Computed values

Q: What does harmonic transition-state theory on r²SCAN+rVV10//rev-vdW-DF2 give for the reaction Al(CH3CH(CH2)CH3)(dmap)* → Al(CH3CH(CH2)CH3)* + dmap* on Al-terminated θ-CuAl2(001) (dmap: 1-dimethylamino-2-propoxide) (remark: the same calculation in rev-vdW-DF2 missed its lab check on barriers; DFT didn't follow the whole path)?
A: The log10 of the forward rate constant in s⁻¹ at 200 °C is 0.2, the log10 of the forward rate constant in s⁻¹ at 300 °C is 2.5, the log10 of the forward rate constant in s⁻¹ at 400 °C is 4.1 and the log10(k_rev/s⁻¹) at 300 °C, per site at unit coverages is 2.0.

Q: What does DFT-r2SCAN give for polar orthorhombic (Pca2_1) Hf0.5Zr0.5O2, Gd on 6.25% of cation sites, Ge on 3.12% of cation sites, compensating O vacancies on 1.56% of O sites (stress-free, one quasi-random Zr15Hf14Gd2GeO63 cell, uniform polarization reversal through the tetragonal structure) (remark: not checked against measurements)?
A: The polarisation switching barrier is 39.5 meV per formula unit, the energy of the polarization-reversed state with respect to the starting state, for a fixed dopant arrangement is 23.0 meV per formula unit and the spontaneous polarization Ps (half the switched charge along c) is 43.4 μC cm⁻².